DFT results

At the r²SCAN level, a Zn atom (with a share of the trapped electrons; neighbours O at 1.94, 2.00 and 2.36 Å; nearest metal Ga at 2.42 Å; 1.54 Å from the defect) at an O vacancy (charge 0; the missing O was bonded to 1 Ga and 3 Zn; nearest metals Ga at 1.5 Å, Zn at 1.5 Å, Zn at 2.6 Å, Zn at 2.7 Å and Ga at 3.6 Å) in amorphous InGaZnO4 (remark: not checked against measurements; a learned potential made the glass; with the core hole its sign may differ) shows an initial-state Zn 1s core-level binding energy shift relative to the Zn average in the defect-free film of 0.97 eV and a defect-induced initial-state shift in the Zn 1s binding energy of the same atom of 0.59 eV.